DFT results

Formula	Case	Functional	Remark	Result
hydroxylated anatase-phase TiO₂(001) at a terminal OH density of 4.7 nm⁻²	etch step *Ti + *OH + HF(g) + H2O(g) → *Ti-F + H2O(g) + H2O(g) (HF turning OH into H2O, with H2O as the proton's relay), 1.28 nm² cell	r2SCAN+rVV10	not checked against measurements	co-adsorption energy of both molecules before reaction (negative if bound) -1.56 eV
amorphous SiO₂ with an OH coverage of 4.1 nm⁻²	etch step (*O)3Si(OH) + HF(g) + HF(g) → (*O)2SiF(OH) + *OH + HF(g) (HF breaking the Si-O back bond, with a second HF as the proton's relay), at a site where one Si atom starts bonded to O at 1.60, O at 1.63, O at 1.64, O at 1.64 Å, 1.45 nm² cell	ωB97M-V//r2SCAN+rVV10	not checked against measurements; one patch of a glass that a learned potential made; one site of one small amorphous model; the surface is metastable, as it has a lower form	co-adsorption energy of both molecules before reaction (negative if bound) -0.92 eV; reaction energy (from the separated reactants to the separated products) -0.99 eV; reaction energy (from the separated reactants to the separated products, at the best site found) -1.64 eV; reaction energy (from the separated reactants to the adsorbed products, before desorption) -1.22 eV
H-terminated Si(100)-(2×1) (one H per dimer atom)	etch step (*Si)2(*SiH)SiF + HF(g) + H2O(g) → (*Si)2SiF2 + *SiH2 + H2O(g) (HF breaking the Si-Si dimer bond, with H2O as the proton's relay; biaxially strained by +2%), 1.23 nm² cell	HSE06-D3(BJ)//r2SCAN+rVV10	not checked against measurements	co-adsorption energy of both molecules before reaction (negative if bound) -0.73 eV; reaction energy (from the separated reactants to the separated products) -1.44 eV; reaction energy (from the separated reactants to the adsorbed products, before desorption) -1.64 eV; desorption energy of the gaseous product 0.20 eV
amorphous Si₃N₄ surface with 4.3 F/nm² and 4.3 NH/nm²	etch step (*N)SiF3 + HF(g) + NH3(g) → *NH + NH3(g) + SiF4(g) (HF breaking the last Si-N back bond, with NH3 as the proton's relay; once the site has reacted with 2 HF), at the Si that starts bonded to F at 1.57, F at 1.58, F at 1.58 and N at 1.67 Å, whose 1.67 Å bond breaks, 1.16 nm² cell	RPBE//r2SCAN+rVV10	not checked against measurements; one patch of a glass that a learned potential made; one site of one small amorphous model; the surface is metastable, as it has a lower form	co-adsorption energy of both molecules before reaction (negative if bound) -0.60 eV
amorphous InGaZnO4 with 6.9 OH per nm²	etch step *Ga + *OH + HCl(g) + H2O(g) → *Ga-Cl + H2O(g) + H2O(g) (HCl turning OH into H2O, with H2O as the proton's relay, with its Cl going to Ga), 1.16 nm² cell	rev-vdW-DF2//r2SCAN+rVV10	not checked against measurements; one patch of a glass that a learned potential made; the surface is metastable, as it has a lower form	co-adsorption energy of both molecules before reaction (negative if bound) -1.03 eV; reaction energy (from the separated reactants to the separated products) -0.76 eV; reaction energy (from the separated reactants to the separated products, at the best site found) -0.75 eV; reaction energy (from the separated reactants to the adsorbed products, before desorption) -1.75 eV; desorption energy of both gaseous products 0.99 eV
H-Ge(110) surface with each top Ge atom singly terminated	etch step (*Ge)(*GeH)2GeH + HF(g) + HF(g) → (*Ge)(*GeH)2GeF + HF(g) + H2(g) (HF replacing H, with a second HF as the proton's relay), 1.36 nm² cell	HSE06-D3(BJ)//r2SCAN+rVV10	not checked against measurements	co-adsorption energy of both molecules before reaction (negative if bound) -0.47 eV; reaction energy (from the separated reactants to the separated products) -0.23 eV; reaction energy (from the separated reactants to the adsorbed products, before desorption) -0.70 eV; desorption energy of both gaseous products 0.46 eV
AlN(0001) with 3 OH + 1 H₂O per four top-layer Al atoms, one on each	etch step *Al + *OH + HF(g) + H2O(g) → *Al-F + H2O(g) + H2O(g) (HF turning OH into H2O, with H2O as the proton's relay), 1.00 nm² cell	RPBE//r2SCAN+rVV10	not checked against measurements; the polar slab has an unscreened field; the surface is metastable, as it has a lower form	co-adsorption energy of both molecules before reaction (negative if bound) -0.43 eV; reaction energy (from the separated reactants to the separated products, at the best site found) -0.62 eV
Si0.5Ge0.5(100), with OH on each dimer's Si and H on its Ge, on alternate sides of the row	etch step (*Ge)(*GeH)(*Si)Si(OH) + H2O(g) + H2O(g) → (*GeH)(*Si)Si(OH)2 + *GeH + H2O(g) (H2O breaking the Si-Ge back bond, with a second H2O as the proton's relay), at the Si that starts bonded to O at 1.66, Si at 2.36, Ge at 2.39 and Ge at 2.47 Å, whose 2.39 Å bond breaks, 1.22 nm² cell	HSE06-D3(BJ)//r2SCAN+rVV10	not checked against measurements; one random arrangement of the alloy	co-adsorption energy of both molecules before reaction (negative if bound) -1.27 eV; reaction energy (from the separated reactants to the separated products) -0.14 eV; reaction energy (from the separated reactants to the separated products, at the best site found) -0.23 eV; reaction energy (from the separated reactants to the adsorbed products, before desorption) -0.80 eV; desorption energy of the gaseous product 0.66 eV
4H-SiC(0001), with one OH on each top Si atom	etch step (*C)3Si(OH) + HF(g) + HF(g) → (*C)3SiF + HF(g) + H2O(g) (HF replacing OH, with a second HF as the proton's relay), 0.98 nm² cell	ωB97M-V//r2SCAN+rVV10	not checked against measurements; on the hexagonally stacked one of this polytype's two terraces	co-adsorption energy of both molecules before reaction (negative if bound) -0.97 eV; reaction energy (from the separated reactants to the separated products) -0.14 eV; reaction energy (from the separated reactants to the adsorbed products, before desorption) -1.07 eV; desorption energy of both gaseous products 0.93 eV
GaN(0001), with three Cl for every four top Ga atoms	etch step *GaCl2 + *N + HF(g) + H2O(g) → *GaCl2-F + *N-H + H2O(g) (HF splitting its H-F bond over GaCl2 and N, with H2O as the proton's relay), 1.05 nm² cell	RPBE//r2SCAN+rVV10	not checked against measurements; other bonds change too; the polar slab has an unscreened field	co-adsorption energy of both molecules before reaction (negative if bound) -0.09 eV